{"compound": "Zr2Ir", "space_group": "I4/mcm", "method": "SCAN", "D(E) averaged from about 0.4 eV below to about 0.4 eV above E_F [states/eV per atom]": 0.985}
{"compound": "ZrTi2N3", "space_group": "P-3m1", "system": "hafnium substituting for zirconium, 1 out of 4", "method": "PBEsol", "D(E) averaged from about 0.4 eV below to about 0.4 eV above E_F [states/eV per atom]": 0.368}
{"compound": "ZrInC2", "space_group": "P2/m", "method": "PBEsol", "D(E) averaged from about 0.4 eV below to about 0.4 eV above E_F [states/eV per atom]": 0.458}
{"compound": "TiIrO4", "space_group": "Cmmm", "system": "fluorine substituting for oxygen (next to 2 Ir and 1 Ti), 1 out of 16", "method": "r2SCAN", "D(E) averaged from about 0.4 eV below to about 0.4 eV above E_F [states/eV per atom]": 0.306}
{"compound": "Pb3Si5", "space_group": "Pmm2", "system": "phosphorus substituting for silicon (site 2 of 5), 1 out of 20", "method": "PBEsol", "D(E) averaged from about 0.4 eV below to about 0.4 eV above E_F [states/eV per atom]": 0.368}
{"compound": "Hf4Ni7Ge6", "space_group": "Im-3m", "method": "r2SCAN", "D(E) averaged from about 0.4 eV below to about 0.4 eV above E_F [states/eV per atom]": 0.726}
{"compound": "W2MoC3", "space_group": "P-6m2", "system": "neutral Mo-on-W antisite, 24-atom cell", "method": "PBE", "D(E) averaged from about 0.4 eV below to about 0.4 eV above E_F [states/eV per atom]": 0.189}
{"compound": "Ta4N5", "space_group": "I4/m", "system": "neutral nitrogen interstitial, supercell size: 36 atoms", "method": "PBEsol", "D(E) averaged from about 0.4 eV below to about 0.4 eV above E_F [states/eV per atom]": 0.172}
{"compound": "La2Sb", "space_group": "I4/mmm", "system": "+1.6% biaxial strain in the (001) plane", "method": "PBEsol", "D(E) averaged from about 0.4 eV below to about 0.4 eV above E_F [states/eV per atom]": 1.196}
{"compound": "Mg2ZnSi2GeP6", "space_group": "Cm", "system": "sulfur substituting for phosphorus (next to 1 Ge, 2 Mg and 1 Zn), 5.56% S doping", "method": "PBE", "D(E) averaged from about 0.4 eV below to about 0.4 eV above E_F [states/eV per atom]": 0.212}
{"compound": "rhombohedral Sb", "space_group": "R-3m", "system": "Pb substituting for Sb, under -1% of biaxial strain in the (0001) plane, 3.12% Pb", "method": "PBE", "D(E) averaged from about 0.4 eV below to about 0.4 eV above E_F [states/eV per atom]": 0.253}
{"compound": "HfWN2", "space_group": "P-6m2", "system": "Cl substituting for N, 1 in 18", "method": "PBEsol", "D(E) averaged from about 0.4 eV below to about 0.4 eV above E_F [states/eV per atom]": 0.404}